Calculations on grain boundary diffusion of Ti along the Σ5 (210)[001] symmetric tilt grain boundary in fcc Rh with DFT-PBEsol (remark: the same calculation in r2SCAN missed its lab check) yield a migration barrier of the Ti_Rh–V_Rh complex in the [001] direction of 1.28 eV, a migration barrier of the Ti_Rh–V_Rh complex in the [1-20] direction of 1.64 eV, a migration activation energy E_m of interstitial(cy) Ti parallel to [001] of 0.98 eV and a migration activation energy E_m of interstitial(cy) Ti parallel to [1-20] of 1.30 eV.